| crystal | system | functional | remark | C_Q (e²qQ/h) of ¹⁷O [MHz] | asymmetry ηQ of the quadrupole coupling tensor |
|---|---|---|---|---|---|
| a-InGaZnO4 | O atom (bonded to 3 In and 1 Ga; 3.79 Å from the defect) at interstitial H (charge -1; as a hydroxyl; nearest metals Ga at 2.3 Å, In at 2.8 Å, In at 2.9 Å, In at 3.2 Å and In at 3.3 Å) | r2SCAN | such values missed their lab check; a learned potential made the glass; it may ionize in a larger cell; metals trap two of the electrons, and in HSE06 such forms are almost never as stable as charge +1 | 1.74 | 0.62 |